Calculated properties

Crystal	Symmetry	Case	measured	Method	Remark	Result
beta-Si3N4	P63/m	As on N's site, on the N site with 3 Si neighbours at a mean 1.73 Å, net spin 0 μB at charge +2 and 1 μB at charge +1	-	HISS	one charge is never the lowest (negative U); from an extrapolated curve; such barriers missed their lab check, and real ones can be far lower	classical capture barrier from the configuration-coordinate curves (electron capture at charge +2) 2.08 eV
methyl-functionalized amorphous SiO$_2$ (model of SiOCH) with 2.8 Si-CH$_3$/nm² and 1.4 OH/nm²	-	Hf(NO3)4 adsorbed, slab cell with a surface area of 1.45 nm²	-	r2SCAN+rVV10	one patch of a glass that a learned potential made; the slab may have a lower form	change in the cell's dipole moment on adsorption (positive if its positive end points outward) -0.47 e Å; zero-point correction to the adsorption energy 0.07 eV; harmonic entropy of adsorption (250 °C, 1 bar) -221 J/(mol K)
amorphous InGaZnO4 with 6.9 OH per nm²	-	reaction O-H* + Ru(EtCp)2 → O-Ru(EtCp)* + EtCpH (Ru(EtCp)2 = bis(ethylcyclopentadienyl)ruthenium) at a full inhibitor layer of butanethiol (bound by BuSH + OH* → C4H9S* + H2O; 5.2 per nm²), less one molecule per cell,, 1.16 nm² cell	-	rev-vdW-DF2//r2SCAN+rVV10	not checked against measurements; a spectator ligand has slipped on or left its metal; one patch of a glass that a learned potential made; the reference layer relaxed to a lower form; the slab has a lower form	reaction energy (from the separated reactants to the adsorbed products) 3.27 eV
a-HfO$_2$ with a surface OH coverage of 6.7 per nm²	-	HfCl4 adsorbed on a full inhibitor layer of trimethoxy(phenyl)silane (bound by SiPh(OMe)3 + H* → SiC8H11O2* + CH4O; 2.5 per nm²), slab cell with a surface area of 1.19 nm²	-	transition-state theory on r2SCAN+rVV10	not checked against measurements; one patch of a glass that a learned potential made; with estimated vibrations	Arrhenius activation energy of molecular desorption (250 °C) 0.96 eV; log10 of the prefactor of molecular desorption in s⁻¹ (250 °C) 18.7; log10 of the rate constant of molecular desorption in s⁻¹ (150 °C) 7.3; log10 of the rate constant of molecular desorption in s⁻¹ (250 °C) 9.5; log10 of the rate constant of molecular desorption in s⁻¹ (350 °C) 11.0
amorphous oxide with a metal composition of In:Ga:Zn = 3:1:1	-	O atom (bonded to 3 In; to 2 In and 1 Zn without the defect; 2.65 Å from the defect) at interstitial H (charge -1; as H on metal; nearest metals Zn at 1.6 Å, Zn at 1.7 Å, In at 2.6 Å, In at 2.7 Å and In at 3.5 Å)	-	DFT-r2SCAN	not checked against measurements; a learned potential made the glass; usually not the lowest form at this charge; includes a lasting rearrangement of the glass; without the cell's charged background, about 0.2 eV higher per unit of positive charge; with the core hole its sign may differ	initial-state O 1s binding-energy shift (relative to its element's mean in the defect-free film) -0.66 eV; initial-state O 1s binding-energy shift (relative to the same atom without the defect) -0.12 eV
W$_2$C	P$\bar{3}$1m	vacancy-mediated Mo diffusion, substituting for W, as a complex with a vacant W site	-	DFT-r2SCAN	-	Bader charge of Mo (in the lowest state) 0.82 e; magnetic moment of Mo (in the lowest state) 0.0 μB; relaxation volume (in the lowest state) -4.1 Å³; shortest Mo-C distance (in the lowest state) 2.10 Å
Ge	-	substitutional Pt dopant ($\mathrm{Pt_{Ge}}$), spin-polarized, total moment 0 μB at charge state 0 and 1 μB at charge state -1	Ge (Fd-3m): defect level above the valence band = 0.04 eV (for Pt, acceptor), defect level below the conduction band = 0.2 eV (for Pt, acceptor, upper level, substitutional, Hall effect)	DFT-HSE06	the spin is unsure	transition level above valence band (0/-1) 0.48 eV; transition level below conduction band (0/-1) 0.31 eV
the gas-phase ion-pair formation e⁻ + SiF2(OH) → SiF(OH)⁺ + F⁻ + e⁻	-	-	-	B2GP-PLYP-D3(BJ)//ωB97X-D3(BJ)	not checked against measurements	thermochemical threshold energy at 0 K 10.94 eV
single adatom of Cu on Mo(110) with one quarter of its top-layer sites taken by Pt	-	-	-	transition-state theory on PBEsol with r2SCAN+rVV10's prefactor	not checked against measurements; the added element's arrangement is assumed	rate per path of hopping in the easiest direction (25 °C) 88000 s⁻¹; rate per path of hopping in the easiest direction (100 °C) 2.8e+06 s⁻¹; rate per path of hopping in the easiest direction (250 °C) 1.5e+08 s⁻¹; rate per path of hopping in the easiest direction (400 °C) 1.3e+09 s⁻¹
amorphous Al$_2$O$_3$ surface at a coverage of 7.2 OH per nm²	-	C atom (bonded to 3 H and S) of intact adsorbed MeSH, areal coverage of 0.90 per square nanometer	-	HSE06 ΔSCF on r2SCAN+rVV10 geometries	not checked against measurements; one small patch, and a learned potential made the glass; the surface is metastable, as it has a lower form	core-level C 1s binding-energy shift (relative to C bonded to 3 H and S in gaseous MeSH) -0.47 eV
Se_Mo in free-standing monolayer Janus 2H-MoSSe	-	-	-	DFT-HSE06	not checked against measurements	formation energy when neutral (from solid Se and bcc Mo) 6.39 eV
gas-phase oxidative addition of H$_2$ to RhCl(CO) to form RhH$_2$Cl(CO)	-	-	-	ωB97M-V//ωB97X-D3(BJ)	this method missed its lab check on activation energies; spin-contaminated	activation enthalpy at 298 K (from separated reactants, singlet path) 20.8 kJ/mol
reaction Cu(hfac)2* → Cu(hfac)* + hfac* on Cu(111)	-	hfac: hexafluoroacetylacetonate	-	rev-vdW-DF2	this method missed its lab check	activation barrier from the adsorbed reactant 0.10 eV; energy of the transition state relative to the gas-phase reactant -1.55 eV
amorphous oxide with a metal composition of In:Ga:Zn = 1:3:2	-	O atom (neighbours Ga at 1.90 Å (which has 3 O), Ga at 1.91 Å (4 O), Ga at 1.97 Å (4 O); 2.18 Å from the defect) at an O vacancy (charge +1; the missing O was bonded to 3 Ga; nearest metals Ga at 1.9 Å, Ga at 1.9 Å, Ga at 2.1 Å, Ga at 3.5 Å and Ga at 3.6 Å)	-	HSE06 on r2SCAN geometries	not checked against measurements; a learned potential made the glass; this form is never the stable one in HSE06	isotropic ¹⁷O hyperfine coupling -93.0 MHz; principal ¹⁷O hyperfine value (smallest in size) -83.0 MHz; principal ¹⁷O hyperfine value (middle in size) -83.0 MHz; principal ¹⁷O hyperfine value (largest in size) -112 MHz
AlN	P6$_3$mc	Y replacing Al at the I$_2$ fault, (0001) plane,, defect charge of 0	-	PBEsol on r2SCAN geometries	not checked against measurements	segregation energy (on the site nearest the fault plane, negative if bound) 0.059 eV; segregation energy (on the lowest site near the fault, negative if bound) -0.047 eV
asymmetric 35.4° Σ27 (1 $\bar{4}$ 1)/($\bar{1}$1 $\bar{4}$ 5) CSL boundary containing Ni in place of Al in CsCl-type NiAl	-	lowest-energy candidate structure, antisites per unit area: 7.66 nm⁻²	-	DFT-PBEsol	not checked against measurements; may depend on the cell's size	segregation energy from a substitutional site in bulk NiAl (negative if bound) (mean per antisite atom) -0.37 eV